Calculated properties

HfSiO4 (space group I41/amd), In migration by the interstitial mechanism, path: the lowest for long-range travel along one line, charge +1 | DFT-PBEsol (remark: not checked against measurements) | migration barrier: 0.10 eV
ZrSi2 (space group Cmcm), Sb migration by the interstitial mechanism, axes c < a < b | RPBE on r²SCAN geometries (remark: not checked against measurements) | E_m in the (010) plane: 2.04 eV | E_m (3D), upper bound: 3.26 eV | transition-state solution energy of Sb, highest saddle, vs. elemental bulk Sb: 6.12 eV
B2 Nb1 (space group P6/mmm), Ta interstitial migration | optB86b-vdW on r²SCAN geometries (remark: not checked against measurements) | E_m in the (001) plane: 1.15 eV | E_m (3D), upper bound: 2.11 eV | transition-state solution energy of Ta, highest saddle, vs. elemental bulk Ta: 12.20 eV
Al1 C1 Ti2 (space group P6_3/mmc), Li diffusion by exchange with a vacancy, on Al's site, paired with a vacancy of Al | RPBE on r²SCAN geometries (remark: not checked against measurements; a structure wasn't relaxed in its final electronic state; activation energies built on it missed their lab check) | E_m in the (001) plane: 0.75 eV | highest saddle-point energy for solute jumps, relative to the most stable solute–vacancy pair: 0.45 eV